Computed values

GGA-PBEsol predicts that Bi2O3 (P31c) (remark: doubtful) has a hole mass (harmonic mean over directions) of 1.200 m_e.

SCAN gives a free-standing 2D crystal of PbAt₂ (P6₃mc, hexagonal) (1 ML) a hole mass (harmonic mean over directions) of 0.995 m_e.

MS0 gives a free-standing 2D crystal of palladium selenite (C2/m, monoclinic) (3 ML) a hole mass (harmonic mean over directions) of 1.789 m_e.

r2SCAN+D3(BJ) predicts that Mg₆ZnHgSe₆Te₂ (Cm, monoclinic) has a hole mass (harmonic mean over directions) of 0.362 m_e.

MVS gives Cd₅HgTe₆ (P31m, trigonal) a hole mass (harmonic mean over directions) of 0.373 m_e.

r²SCAN predicts that InGa₃Al₆As₆Sb₄ (C2, monoclinic) has a hole mass (harmonic mean over directions) of 0.181 m_e and an energy of mixing from Ga2Al3As3Sb2 and In2Al3As3Sb2 in the I-4m2 structure of 1.240 meV/atom.

GGA-PBEsol predicts that InAl₅P₂BiAs₃ (P1, triclinic) (remark: doubtful) has a hole mass (harmonic mean over directions) of 0.191 m_e.

LDA predicts that PbGe₃STe₂Se (Cm, monoclinic) has a hole mass (harmonic mean over directions) of 0.402 m_e.

SOGGA gives Sr₂ScO₃F (P4/nmm, tetragonal) a hole mass (harmonic mean over directions) of 1.662 m_e.

r2SCAN+D4 predicts that Cd4ZnS4Se (R3m) has a hole mass (harmonic mean over directions) of 0.354 m_e.

r2SCAN+D3(BJ) predicts that WMoS₃Se (C2/m, monoclinic) has a hole mass (harmonic mean over directions) of 0.779 m_e.

r²SCAN predicts that RbCrSe₂ (R3̄m, rhombohedral) has a hole mass (harmonic mean over directions) of 0.728 m_e and a largest spin moment on one atom of 3.143 μB.

GGA-PBEsol predicts that CaZnO2 (Pmmn) (remark: doubtful) has a hole mass (harmonic mean over directions) of 0.856 m_e.

GGA-PBEsol gives SrCa₈Bi₆ (R3̄, rhombohedral) a hole mass (harmonic mean over directions) of 0.142 m_e, a shear modulus (Hill average) of 9.94 GPa, a Young's modulus (Hill average) of 26.21 GPa, an elastic constant C11 of 57.40 GPa and an elastic constant C12 of 24.91 GPa.

GGA-PBEsol predicts that MgZnGeO₄ (Cm, monoclinic) (remark: doubtful) has a hole mass (harmonic mean over directions) of 2.517 m_e.

r²SCAN predicts that CsRb₃Br₄F₄ (Amm2, orthorhombic) (remark: doubtful) has a hole mass (harmonic mean over directions) of 2.361 m_e.

vdW-DF predicts that ZnIn₂Se₂S₂ (Cmm2, orthorhombic) has a hole mass (harmonic mean over directions) of 0.374 m_e, a shear modulus (Hill average) of 19.35 GPa, a Young's modulus (Hill average) of 49.25 GPa, a highest zone-centre vibration of the computed cell of 277.4 cm⁻¹, a Poisson's ratio (Hill average) of 0.272 and a longitudinal speed of sound in a polycrystal of 3.772 km/s.

r²SCAN gives AgAl₃As₂Te₂ (P4̄m2, tetragonal) a hole mass (harmonic mean over directions) of 0.694 m_e.

r2SCAN+D3(BJ) gives Ti₂PtS₄Se₂ (Cm, monoclinic) a hole mass (harmonic mean over directions) of 0.455 m_e.

GGA-PBEsol gives Hf₂Ni₂GaBi (I4̄2d, tetragonal) a hole mass (harmonic mean over directions) of 0.545 m_e, a shear modulus (Hill average) of 76.23 GPa, a Young's modulus (Hill average) of 192.2 GPa, an elastic constant C11 of 242.7 GPa and an elastic constant C12 of 81.63 GPa.

HSE gives InAl₂Ga₂Sb₅ (Imm2, orthorhombic) a hole mass (harmonic mean over directions) of 0.140 m_e and a median energy of the optical transitions of 3.872 eV.

TASK predicts that TiSn₃S₈ (P2/m, monoclinic) has a hole mass (harmonic mean over directions) of 1.225 m_e.

r2SCAN+D3(BJ) gives BaSrMgH₆ (P3m1, trigonal) a hole mass (harmonic mean over directions) of 1.015 m_e and a median energy of the optical transitions of 6.543 eV.

r²SCAN predicts that RbCdInIBr₅ (P1, triclinic) (remark: doubtful) has a hole mass (harmonic mean over directions) of 2.082 m_e.